First-principles data

Fe$_{7}$Si in Fm-3m, #225 by r2SCAN+DMFT at 600 K with a fixed double counting -> resistivity change with the assumed scattering rate scaled by 0.1 19 %, paramagnetic-state power factor at 600 K from dynamical mean-field theory 0.1 μW/(cm K²), κ$_{e}$ (DMFT, 600 K) 24.6 W/m·K
1T-HfS$_{2}$ by Boltzmann equation in r2SCAN+rVV10 -> coherence fraction κ$_{C}$/(κ$_{P}$ + κ$_{C}$) at 300 K from r2SCAN BTE calculations 0.67 %, smallest principal value of the lattice thermal conductivity tensor at 300 K from the Boltzmann transport equation with r²SCAN 2.96 W/m·K, average phonon linewidth-to-frequency ratio at 300 K from the Boltzmann transport equation with r2SCAN 2.75 %, average κ$_{lat}$ (r2SCAN+vdW, 300 K) 13.62 W/m·K
Fe$_{3}$ZrSi$_{2}$ in C2/m, #12 by r2SCAN -> spectral width of the hyperbolic region 0.00 eV, CIE 1976 a,b chroma 4, CIE L* 77, a* -1, CIE 1976 colour parameter b* 4, minimum plasma energy over polarizations 1.27 eV
GaFeTa$_{4}$ in P4/mcc, #124, (101) surface plane by r2SCAN -> surface energy per unit area 2.72 J/m²
AlBiTeO$_{6}$ in P-31c, #163 by r2SCAN+rVV10 with the gap of HSE06, with independent particles -> extinction coefficient k of the film at 633 nm 0.00, n (film, λ = 633 nm) 2.10
zircon VLuO$_{4}$, gap: HSE06, wavelength: 589, thickness: 500 by r2SCAN with independent particles and HSE06's gap, where absorption reaches 1 per μm -> optical absorption edge taken at α = 1 μm⁻¹ 4.81 eV
Mn$_{2}$YB$_{6}$ in Immm, #71 by r2SCAN -> density ρ 5.34 g/cm³, energy relative to competing phases 5 meV atom⁻¹, cohesive energy 5.87 eV atom⁻¹, total density of states (TDOS) at E$_{F}$ 0.19 per eV per atom
MgAg$_{2}$GeS$_{4}$ in Pc, #7, temperature: 900, bands: hse06, carriers: electrons, doping: 19 by strained cells' stresses (r2SCAN) -> longitudinal (P-wave) modulus fed into AMSET 81 GPa
Ga$_{7}$CuSr$_{2}$ in P4mm, #99, spin-orbit: if heavy by r2SCAN -> ρ$_{ph}$(300 K) along the best-conducting direction (r2SCAN, SOC-corrected where applicable) 16.20 uOhm cm, maximum-to-minimum directional resistivity ratio from r2SCAN with any spin-orbit coupling correction 2.74, phonon-limited resistivity at 77 K from the Ziman formula (r2SCAN, including any spin-orbit correction) 3.84 uOhm cm, temperature coefficient of the phonon-limited resistivity at 300 K (r2SCAN, with any spin-orbit correction) 0.351 % per K, Drude relaxation time at 300 K (r2SCAN, with any spin-orbit correction) 8.5 fs, plasma frequency (r2SCAN, with any SOC correction) 5.31 eV
Ni$_{7}$Ti in P4/mmm, #123 by Meep, on r2SCAN -> polarization extinction ratio (PER) of the wire grid at 193 nm 11.0 dB, WGP transmission T (λ = 193 nm) 26 %
Sc$_{2}$Si in Pnma, #62, (112) surface plane by r2SCAN+rVV10 -> work function 3.64 eV
VNb$_{2}$C$_{2}$ in R3m, #160 by r2SCAN -> density ρ 7.18 g/cm³, energy relative to competing phases 63 meV atom⁻¹, cohesive energy 7.14 eV atom⁻¹, total density of states (TDOS) at E$_{F}$ 0.42 per eV per atom
InScS$_{3}$ in Cmc2$_{1}$, #36 by r2SCAN+rVV10 (remark: without LO-TO splitting) -> top zone-centre optical mode 372 cm⁻¹
RuTcZrSc in F-43m, #216 by r2SCAN -> modulus of elasticity in shear 58 GPa, modulus of elasticity in tension 156 GPa
Al$_{2}$Zn$_{5}$S$_{8}$ in I-4m2, #119 by r2SCAN+rVV10 -> enthalpy of formation -1.05 eV atom⁻¹
olivine-type Ca$_{2}$GeO$_{4}$ by HSE06 -> magnetic moment 0.00 Bohr magnetons per atom
LiIn3P2S2 in P-4m2 by r2SCAN -> enthalpy of formation -0.74 eV atom⁻¹
Bi$_{2}$Ge$_{2}$Se$_{5}$ in P-3m1, #164 by r2SCAN+rVV10 -> energy of the next band above the CBM at the same k-point, relative to the CBM 0.73 eV, smallest energy separation to the next band among states near the valence band maximum 0.37 eV, m$_{h}$* along the lightest direction 0.30 mₑ, effective hole mass m$_{h}$* along the direction of largest mass 0.33 mₑ, energy separation between the VBM and the opposite-spin valence band edge 0.00 eV, energy separation to the next band at the valence band maximum 0.63 eV
α-KNO$_{3}$ in Pnma, #62, temperature: 300, bands: hse06, carriers: holes, doping: 19 by r2SCAN's bands fitted to HSE06's (with spin-orbit coupling) -> E$_{g}$ of the adopted band structure in HSE06 with spin-orbit interaction 4.96 eV
BiAgBaSe$_{3}$ in Cmcm, #63 by r2SCAN+rVV10 -> bulk elastic modulus 48 GPa
Ru$_{2}$Sc in P6$_{3}$/mmc, #194 by PBEsol with the coupling to phonons -> Sommerfeld coefficient 13.83 mJ/(mol K²)
Ba2La2O5 in Cmce by HSE06 -> atomic volume 17.3 Å3/atom
AlCdAgTe$_{3}$ in Cm, #8 by Boltzmann equation in r2SCAN -> r2SCAN coherence fraction κ$_{C}$/(κ$_{P}$ + κ$_{C}$) at 300 K 3.15 %, anisotropy factor κ$_{lat}$(max)/κ$_{lat}$(min) at T = 300 K from the BTE with the r2SCAN meta-GGA 1.29, smallest principal value of the lattice thermal conductivity tensor at 300 K from the Boltzmann transport equation with r²SCAN 1.78 W/m·K, mean relative phonon linewidth at 300 K (r2SCAN) 3.0 %, directionally averaged lattice thermal conductivity κ$_{L}$ at 300 K from the r2SCAN phonon BTE 2.00 W/m·K
orthorhombic SiP$_{2}$ in Pbam, #55 by r2SCAN+rVV10 -> enthalpy of formation -0.15 eV atom⁻¹